Calculations on the reaction Zn(Me2amd)* + Cl* + H(Me2amd)(g) → Zn(Me2amd)2* + HCl(g) (Me2amd = N,N'-dimethylacetamidinate) at a top Zn atom (originally bonded to 4 Cl) on δ-ZnCl2(100) surface (1.82 nm² supercell) with RPBE//r²SCAN+rVV10 (remark: not checked against measurements; a state may be metastable) yield a ligand-uptake reaction energy of 1.61 eV.

Calculations on the reaction Cu* + Cl* + Hdmae(g) → Cu(dmae)* + HCl(g) (dmae = 2-dimethylaminoethoxide) at a top Cu atom (originally bonded to 3 Cl) on CuCl(110) surface (1.60 nm² supercell) with rev-vdW-DF2//r²SCAN+rVV10 (remark: not checked against measurements; the whole slab distorted, so it may not be the real surface) yield a ligand-uptake reaction energy of 0.24 eV.

With rev-vdW-DF2//r²SCAN+rVV10, we obtain for the reaction Ga(NH2)2* + F* + NH3(g) → Ga(NH2)3* + HF(g) at a top Ga atom (originally bonded to 5 F) on GaF3(01-12) at its fivefold site (2.01 nm² supercell) (remark: not checked against measurements; a state may be metastable) a ligand-uptake reaction energy of 0.14 eV.

Calculations on the reaction Al(NMe2)* + F* + Ga(NMe2)3(g) → Al(NMe2)2* + GaF(NMe2)2(g) at a top Al atom (originally bonded to 5 F) on (11-20) facet of α-AlF3 (1.39 nm² supercell) with RPBE//r²SCAN+rVV10 (remark: not checked against measurements; a state may be metastable) yield a ligand-uptake reaction energy of 0.78 eV.

With RPBE//r²SCAN+rVV10, we obtain for the reaction Zr* + F* + Htfac(g) → Zr(tfac)* + HF(g) (tfac = trifluoroacetylacetonate) at a top Zr atom (originally bonded to 6 F; already out on the surface, 6.4 Å from its lattice site) on fluorinated monoclinic ZrO2(-111) surface at a F coverage of 18.0 nm⁻² (for a reconstructed variant of the surface, lateral cell area 1.33 nm²) (remark: not checked against measurements; the surface has many rebuilt forms, and lower ones may exist; the surface is metastable, as it has a lower form) a ligand-uptake reaction energy of 0.60 eV.

Calculations on the reaction CoH* + Cl* + H2(g) → CoH2* + HCl(g) at the added Co atom (originally bonded to 4 Cl) on CoCl2(10-14) with a single CoCl2 unit added (1.49 nm² supercell) with RPBE//r²SCAN+rVV10 (remark: not checked against measurements; a state may be metastable; another spin state is close in energy; its electronic state is in doubt) yield a ligand-uptake reaction energy of 0.64 eV.

With rev-vdW-DF2//r²SCAN+rVV10, we obtain for the reaction Sc(OCH3)2* + F* + CH3OH(g) → Sc(OCH3)3* + HF(g) at a top Sc atom (originally bonded to 6 F) on ScF3(100) at its sixfold site (1.62 nm² cell) (remark: not checked against measurements) a ligand-uptake reaction energy of 0.52 eV.

Calculations on the reaction Zn* + F* + Hacac(g) → Zn(acac)* + HF(g) at a top Zn atom (originally bonded to 5 F) on ZnF2(101) surface (1.32 nm² supercell) with r²SCAN+rVV10 (remark: not checked against measurements) yield a ligand-uptake reaction energy of -0.51 eV.